Simulation summary

compound & symmetry & system & theory & theoretical Eg [eV] \\
\hline
HfPtS2Se2 & P2/m & - & optB88-vdW & 0.47 \\
NbVCSi & R3m & - & r2SCAN & 0.00 \\
YSc₂In₃N₆ & C2 & - & LDA & 1.60 \\
RuRhCo₂ & R-3m & - & PBE & 0.00 \\
LuScTa₂O₈ & P2 & uniaxial strain ∥ [001]: +2.25% & PBE & 3.99 \\
Cs2FBr & R-3m & - & r2SCAN+D3(BJ) & 4.91 \\
ordered Cd₀.₅Zn₀.₅S & P3m1 & biaxial ε∥ = +3%, (0001) plane & LDA & 1.13 \\
ordered Sc₀.₅In₀.₅N & P4/mmm & uniaxial strain ∥ [110]: -3% & GW (G0W0@PBE) & 1.25 \\